First-principles data

Task: estimate the r²SCAN result for amorphous tin zinc oxide (Sn:Zn = 1:1 in atomic ratio) with interstitial hydrogen (averaged over samples, Fermi level at EC, chemical potential from ½H2) (remark: a learned potential made the glass; not checked against measurements).
Answer: formation energy at the most stable site in charge state +1 -1.38 eV and ΔEf(q = -1) at the lowest-energy site, with q = -1 limited to the hydride 0.98 eV